* pristine amorphous InGaZnO4, etch step CF3I(g) → CF3 (on 1 O) + I (on 2 Zn) (CF3I breaking its C-I bond), 1.16 nm² cell: r2SCAN+rVV10 (remark: one patch of a glass that a learned potential made; charges from the smooth valence density) Bader charge of the reacting Zn atom at the transition state 1.19 e, Bader charge of the reacting O atom at the transition state -1.13 e, Bader charge of the reacting C atom at the transition state 2.23 e, Bader charge of the reacting I atom at the transition state -0.27 e
* adsorbate-free (10-10) surface of wurtzite-type ZnO, reaction HfCl4 → HfCl3* + Cl* (dissociative adsorption), 1.34 nm² cell: r2SCAN+rVV10 Bader charge of the reacting Zn atom at the transition state 1.26 e, Bader charge of the reacting O atom at the transition state -1.28 e, Bader charge of the reacting Hf atom at the transition state 2.53 e, Bader charge of the reacting Cl atom at the transition state -0.65 e